When an In atom (with a share of the trapped electrons; neighbours O at 2.07, 2.15, 2.23 and 2.28 Å; nearest metal In at 2.83 Å; 3.31 Å from the defect) at interstitial H (charge -1; as a hydroxyl; nearest metals In at 2.6 Å, In at 3.0 Å, In at 3.0 Å, In at 3.3 Å and In at 3.3 Å) in amorphous In-Zn oxide (In:Zn = 5:1) is calculated with HSE06 on r2SCAN geometries (remark: such values missed their lab check, which had only other elements; a learned potential made the glass; the structure isn't a minimum in HSE06; it may ionize in a larger cell; metals trap two of the electrons, and in HSE06 such forms are almost never as stable as charge +1; includes a lasting rearrangement of the glass; the sign means little, as η is near 1), the ¹¹⁵In C_Q is -323 MHz and the EFG asymmetry parameter η is 0.87.

When an In atom (bonded to 5 O and 1 H; to 6 O without the defect; 2.33 Å from the defect) at an O vacancy holding one H (charge +1; as H on metal; the missing O was bonded to 4 In; nearest metals In at 2.1 Å, In at 2.3 Å, In at 2.3 Å, In at 2.5 Å and In at 3.1 Å) in amorphous In-Ga-Zn oxide (In:Ga:Zn = 3:1:1) is calculated with r²SCAN (remark: such values missed their lab check, which had only other elements; a learned potential made the glass), the ¹¹⁵In C_Q is -236 MHz and the EFG asymmetry parameter η is 0.32.

When an In atom (bonded to 6 O at 2.10 to 2.22 Å) in amorphous InGaZnO_x (In/Ga/Zn molar ratio 3/2/1) (quenched structure 7, no defects) is calculated with r2SCAN with semicore states (remark: such values missed their lab check, which had only other elements; a learned potential made the glass; the sign means little, as η is near 1), the ¹¹⁵In C_Q is 127 MHz.

When an In atom (bonded to 5 O at 2.05 to 2.41 Å) in amorphous indium gallium oxide with an atomic In:Ga ratio of 2:1 (quenched structure 5, no defects) is calculated with r2SCAN with semicore states (remark: such values missed their lab check, which had only other elements; a learned potential made the glass), the ¹¹⁵In C_Q is 329 MHz.

When an In atom (bonded to 5 O; 2.85 Å from the defect) at an O vacancy holding one H (charge -1; as H on metal; the missing O was bonded to 3 In and 1 Ga; nearest metals In at 2.2 Å, In at 2.6 Å, Ga at 2.7 Å, In at 2.8 Å and In at 3.3 Å) in amorphous InGaZnO_x (In/Ga/Zn molar ratio 5/1/6) is calculated with r²SCAN (remark: such values missed their lab check, which had only other elements; a learned potential made the glass; it may ionize in a larger cell; metals trap two of the electrons, and in HSE06 such forms are almost never as stable as charge +1), the ¹¹⁵In C_Q is 149 MHz and the EFG asymmetry parameter η is 0.12.

We ran HSE06 on r2SCAN geometries on an In atom (bonded to 6 O; 2.76 Å from the defect) at an O vacancy (charge +2; the missing O was bonded to 2 In and 1 Zn; nearest metals Zn at 2.1 Å, In at 2.4 Å, In at 2.8 Å, Zn at 3.1 Å and Zn at 3.1 Å) in amorphous InGaZnO_x (In/Ga/Zn molar ratio 2/1/3) (remark: such values missed their lab check, which had only other elements; a learned potential made the glass; includes a lasting rearrangement of the glass) and found that its ¹¹⁵In C_Q is 351 MHz.

When an In atom (bonded to 5 O; 3.52 Å from the defect) at an O vacancy (charge 0; the missing O was bonded to 2 In and 2 Zn; nearest metals Zn at 1.5 Å, In at 1.9 Å, In at 2.0 Å, Zn at 2.9 Å and Zn at 3.5 Å) in amorphous InGaZnO_x (In/Ga/Zn molar ratio 5/1/3) is calculated with r²SCAN (remark: such values missed their lab check, which had only other elements; a learned potential made the glass; the structure isn't a minimum in HSE06; the sign means little, as η is near 1), the ¹¹⁵In C_Q is -147 MHz and the EFG asymmetry parameter η is 0.97.

When an In atom (bonded to 6 O; 2.99 Å from the defect) at interstitial H (charge +1; as a hydroxyl; nearest metals In at 2.7 Å, In at 2.7 Å, In at 2.8 Å, In at 2.9 Å and In at 3.0 Å) in amorphous In-Ga oxide (In:Ga = 3:1) is calculated with LAK on r2SCAN geometries (remark: such values missed their lab check, which had only other elements; a learned potential made the glass; includes a lasting rearrangement of the glass), the ¹¹⁵In C_Q is 310 MHz.

We ran HSE06 on r2SCAN geometries on an In atom (bonded to 4 O and 1 H; to 5 O without the defect; 2.26 Å from the defect) at an O vacancy holding one H (charge +1; as H on metal; the missing O was bonded to 2 In and 1 Ga; nearest metals Ga at 1.7 Å, In at 2.2 Å, In at 2.3 Å, Ga at 3.0 Å and Zn at 3.1 Å) in low-density amorphous InGaZnO4 (4.75 g/cm³) (remark: such values missed their lab check, which had only other elements; a learned potential made the glass) and found that its ¹¹⁵In C_Q is 314 MHz.

We ran r²SCAN on an In atom (bonded to 6 O; 3.76 Å from the defect) at an O vacancy (charge +2; the missing O was bonded to 2 In and 2 Zn; nearest metals Zn at 2.4 Å, In at 2.5 Å, Zn at 2.7 Å, In at 2.8 Å and Zn at 2.9 Å) in amorphous indium zinc oxide with an atomic In:Zn ratio of 1:1 (remark: such values missed their lab check, which had only other elements; a learned potential made the glass; the sign means little, as η is near 1) and found that its ¹¹⁵In C_Q is -182 MHz and its EFG asymmetry parameter η is 0.95.

When an In atom (bonded to 6 O; 3.48 Å from the defect) at an O vacancy holding two H (charge 0; as two H on metals; the missing O was bonded to 4 Zn; nearest metals Zn at 1.7 Å, Zn at 2.0 Å, Zn at 2.1 Å, Zn at 2.6 Å and In at 3.1 Å) in amorphous indium zinc oxide with an atomic In:Zn ratio of 1:5 is calculated with r²SCAN (remark: such values missed their lab check, which had only other elements; a learned potential made the glass), the ¹¹⁵In C_Q is 117 MHz and the EFG asymmetry parameter η is 0.64.

When an In atom (bonded to 5 O at 2.07 to 2.19 Å) in amorphous InGaZnO_x (In/Ga/Zn molar ratio 1/1/2) (quenched structure 8, no defects) is calculated with r2SCAN with semicore states (remark: such values missed their lab check, which had only other elements; a learned potential made the glass), the ¹¹⁵In C_Q is -200 MHz.

When an In atom (bonded to 6 O; 3.81 Å from the defect) at interstitial H (charge -1; as H on metal; nearest metals Zn at 1.6 Å, In at 2.0 Å, Zn at 2.7 Å, Zn at 2.8 Å and Zn at 3.1 Å) in amorphous In-Ga-Zn oxide (In:Ga:Zn = 4:2:3) is calculated with r²SCAN (remark: such values missed their lab check, which had only other elements; a learned potential made the glass; usually not the lowest form at this charge; includes a lasting rearrangement of the glass), the ¹¹⁵In C_Q is 117 MHz and the EFG asymmetry parameter η is 0.39.

When an In atom (bonded to 5 O; 3.31 Å from the defect) at an O vacancy with one H 2.6 Å away (charge -1; as H on metal; the missing O was bonded to 3 In and 1 Zn; the metals nearest to the vacant site are Ga at 1.7 Å, In at 1.7 Å, In at 2.5 Å, In at 2.9 Å and Zn at 3.2 Å) in amorphous InGaZnO_x (In/Ga/Zn molar ratio 4/1/1) is calculated with HSE06 on r2SCAN geometries (remark: such values missed their lab check, which had only other elements; a learned potential made the glass; metals trap two of the electrons, and in HSE06 such forms are almost never as stable as charge +1; the sign means little, as η is near 1), the ¹¹⁵In C_Q is 69 MHz.

We ran r²SCAN on an In atom (bonded to 5 O; 3.14 Å from the defect) at an O vacancy holding two H (charge +2; as one H on metal and a hydroxyl; the missing O was bonded to 3 In and 1 Zn; nearest metals In at 2.2 Å, In at 2.4 Å, Zn at 2.5 Å, In at 3.1 Å and In at 3.2 Å) in amorphous InGaZnO_x (In/Ga/Zn molar ratio 1/3/6) (remark: such values missed their lab check, which had only other elements; a learned potential made the glass) and found that its ¹¹⁵In C_Q is -188 MHz and its EFG asymmetry parameter η is 0.65.

When an In atom (neighbours O at 2.14, 2.17, 2.18, 2.25 and 2.28 Å; H at 1.85 Å; nearest metal In at 3.21 Å; 1.85 Å from the defect) at interstitial H (charge -1; as H on metal; nearest metals In at 1.9 Å, In at 2.8 Å, In at 2.8 Å, In at 3.1 Å and In at 3.5 Å) in glassy In2O3 is calculated with HSE06 on r2SCAN geometries (remark: such values missed their lab check, which had only other elements; a learned potential made the glass; usually not the lowest form at this charge; the sign means little, as η is near 1), the ¹¹⁵In C_Q is 89 MHz and the EFG asymmetry parameter η is 0.88.

When an In atom (bonded to 5 O; to 6 O without the defect; 2.55 Å from the defect) at an O vacancy with one H 3.9 Å away (charge -1; as H on metal; the missing O was bonded to 1 In and 3 Zn; the metals nearest to the vacant site are In at 1.7 Å, Zn at 1.8 Å, In at 2.4 Å, In at 2.5 Å and Zn at 3.2 Å) in amorphous In-Zn oxide (In:Zn = 1:2) is calculated with LAK on r2SCAN geometries (remark: such values missed their lab check, which had only other elements; a learned potential made the glass; it may ionize in a larger cell; metals trap two of the electrons, and in HSE06 such forms are almost never as stable as charge +1; includes a lasting rearrangement of the glass), the ¹¹⁵In C_Q is 250 MHz.

We ran r2SCAN with semicore states on an In atom (bonded to 5 O at 2.04 to 2.29 Å) in amorphous InGaZnO_x (In/Ga/Zn molar ratio 1/4/1) (quenched structure 4, no defects) (remark: such values missed their lab check, which had only other elements; a learned potential made the glass) and found that its ¹¹⁵In C_Q is -368 MHz.

We ran HSE06 on r2SCAN geometries on an In atom (bonded to 6 O; 3.16 Å from the defect) at an O vacancy with one H 3.5 Å away (charge -1; as H on metal; the missing O was bonded to 1 In and 3 Zn; the metals nearest to the vacant site are Zn at 1.5 Å, Zn at 2.0 Å, Zn at 2.1 Å, In at 2.1 Å and In at 3.5 Å) in amorphous indium zinc oxide with an atomic In:Zn ratio of 1:3 (remark: such values missed their lab check, which had only other elements; a learned potential made the glass; it may ionize in a larger cell; metals trap two of the electrons, and in HSE06 such forms are almost never as stable as charge +1) and found that its ¹¹⁵In C_Q is -359 MHz.

When an In atom (bonded to 6 O; 2.69 Å from the defect) at interstitial H (charge -1; as a hydroxyl; nearest metals Zn at 2.6 Å, Ga at 2.7 Å, In at 2.7 Å, In at 2.7 Å and Zn at 3.1 Å) in amorphous In-Ga-Zn oxide (In:Ga:Zn = 2:1:1) is calculated with r²SCAN (remark: such values missed their lab check, which had only other elements; a learned potential made the glass; it may ionize in a larger cell; metals trap two of the electrons, and in HSE06 such forms are almost never as stable as charge +1), the ¹¹⁵In C_Q is 202 MHz and the EFG asymmetry parameter η is 0.86.

We ran r²SCAN on an In atom (bonded to 5 O and 1 H; to 6 O without the defect; 2.31 Å from the defect) at an O vacancy holding one H (charge +1; as H on metal; the missing O was bonded to 3 In and 1 Ga; nearest metals Ga at 1.9 Å, In at 2.1 Å, In at 2.3 Å, In at 2.7 Å and In at 3.6 Å) in amorphous indium gallium oxide with an atomic In:Ga ratio of 1:2 (remark: such values missed their lab check, which had only other elements; a learned potential made the glass) and found that its ¹¹⁵In C_Q is 323 MHz and its EFG asymmetry parameter η is 0.30.

We ran LAK on r2SCAN geometries on an In atom (with a share of the trapped electrons; neighbours O at 2.17, 2.20, 2.25 and 2.27 Å; nearest metal In at 2.98 Å; 1.91 Å from the defect) at an O vacancy holding one H (charge -1; as H on metal; the missing O was bonded to 4 In; nearest metals In at 1.7 Å, In at 1.9 Å, In at 2.6 Å, In at 2.6 Å and In at 4.0 Å) in amorphous InGaZnO_x (In/Ga/Zn molar ratio 10/1/1) (remark: such values missed their lab check, which had only other elements; a learned potential made the glass; it may ionize in a larger cell; metals trap two of the electrons, and in HSE06 such forms are almost never as stable as charge +1) and found that its ¹¹⁵In C_Q is 126 MHz and its EFG asymmetry parameter η is 0.53.

We ran LAK on r2SCAN geometries on an In atom (bonded to 4 O; 3.82 Å from the defect) at an O vacancy (charge 0; the missing O was bonded to 1 In, 1 Ga and 1 Zn; nearest metals Ga at 1.7 Å, Zn at 1.8 Å, Zn at 2.6 Å, In at 2.9 Å and Ga at 3.7 Å) in amorphous InGaZnO_x (In/Ga/Zn molar ratio 2/1/2) (remark: such values missed their lab check, which had only other elements; a learned potential made the glass) and found that its ¹¹⁵In C_Q is 207 MHz.

We ran LAK on r2SCAN geometries on an In atom (bonded to 6 O; to 5 O without the defect; 3.09 Å from the defect) at interstitial H (charge -1; as H on metal; nearest metals Ga at 1.7 Å, In at 1.8 Å, Ga at 2.7 Å, In at 3.1 Å and Ga at 3.3 Å) in amorphous indium gallium oxide with an atomic In:Ga ratio of 1:1 (remark: such values missed their lab check, which had only other elements; a learned potential made the glass; usually not the lowest form at this charge; includes a lasting rearrangement of the glass) and found that its ¹¹⁵In C_Q is -138 MHz.

We ran LAK on r2SCAN geometries on an In atom (bonded to 6 O; 3.06 Å from the defect) at interstitial H (charge +1; as a hydroxyl; nearest metals Zn at 2.5 Å, In at 2.6 Å, In at 2.7 Å, In at 3.1 Å and Zn at 3.1 Å) in amorphous In-Zn oxide (In:Zn = 2:1) (remark: such values missed their lab check, which had only other elements; a learned potential made the glass; includes a lasting rearrangement of the glass) and found that its ¹¹⁵In C_Q is -245 MHz.

When an In atom (bonded to 6 O; 2.66 Å from the defect) at interstitial H (charge -1; as a hydroxyl; nearest metals Ga at 2.5 Å, In at 2.7 Å, Ga at 2.9 Å, In at 2.9 Å and Ga at 3.1 Å) in amorphous InGaZnO_x (In/Ga/Zn molar ratio 2/3/1) is calculated with HSE06 on r2SCAN geometries (remark: such values missed their lab check, which had only other elements; a learned potential made the glass; metals trap two of the electrons, and in HSE06 such forms are almost never as stable as charge +1), the ¹¹⁵In C_Q is -195 MHz.